{"compound": "SrGeCl₆", "space_group": "No. 225", "method": "SevenNet-0 (machine-learned potential)", "remark": "without LO-TO splitting", "highest Γ-point phonon frequency [1/cm]": 299}
{"compound": "La₅Pb₄", "space_group": "No. 12", "method": "GGA-PBEsol", "remark": "without LO-TO splitting", "highest Γ-point phonon frequency [1/cm]": 133}